heavily tin-doped 3C-SiC (F-43m, doping concentration 1.5×10²¹ cm⁻³, 3.12% C-site substitution), regularly spaced neutral dopants, constrained to the pristine r2SCAN cell, no SO coupling by HSE06 on r²SCAN geometries (remark: not checked against measurements; the valence band edge is ill-defined) -> doping-induced shift of the lowest VBM-derived level -0.337 eV, weight of the lowest split VBM level in the spectral function 71 %, doping-induced shift of the second-lowest VBM-derived level 1.083 eV, weight of the second-lowest split VBM level in the spectral function 25 %
GaN (P63mc) with Si on 6.25% of the N sites (2.7×10²¹ cm⁻³), periodic array of neutral dopants, at the undoped r2SCAN lattice, no spin-orbit coupling by DFT (r2SCAN) (remark: not checked against measurements; the valence band edge is ill-defined) -> shift due to doping of the lowest-energy majority-spin level arising from the splitting of the valence band maximum (VBM) -0.156 eV, majority-spin spectral weight of the lowest VBM sublevel 65 %, energy of the second-lowest majority-spin VBM-derived level relative to the undoped VBM 1.756 eV, majority-spin spectral weight carried by the second-lowest level arising from the splitting of the valence band maximum (VBM) 21 %
4H-SiC (P63mc) with a substitutional B concentration of 3.0×10²¹/cm³ (6.25% of Si lattice sites), periodically repeated neutral dopants, h site coordinated by 4 C, r2SCAN lattice constants of the pristine host, site symmetry 3m, no SOC by LAK on r²SCAN geometries (remark: not checked against measurements; another form is close in energy, and other methods may prefer it) -> doping-induced shift of the lowest VBM-derived level -0.394 eV, weight of the lowest split VBM level in the spectral function 12 %, doping-induced shift of the second-lowest VBM-derived level 0.327 eV, weight of the second-lowest split VBM level in the spectral function 86 %
4H-SiC (P63mc) at a substitutional Ga doping level of 7.6×10²⁰/cm³ (1.56% of Si lattice sites), periodically repeated neutral dopants, h site coordinated by 4 C, r2SCAN lattice constants of the pristine host, site symmetry 3m, no SOC by HSE06 on r²SCAN geometries (remark: not checked against measurements; another form is close in energy, and other methods may prefer it) -> doping-induced shift of the lowest VBM-derived level -0.315 eV, weight of the lowest split VBM level in the spectral function 15 %, doping-induced shift of the second-lowest VBM-derived level 0.143 eV, weight of the second-lowest split VBM level in the spectral function 84 %